Computed values

diamond cubic Si (space group Fd-3m), interstitial F next to interstitial O, charge 0, spin 1/2, about Cs symmetry, nucleus: Si with 3 Si at 2.31 to 2.33 Å and 1 F at 2.40 Å, with the most spin
functional: PBEsol on HSE06 geometries
remark: this charge is never the stable one; the isotropic part lacks core polarization
²⁹Si isotropic hyperfine coupling constant: -98.1 MHz
b(²⁹Si) (A∥ = a + 2b): -30.1 MHz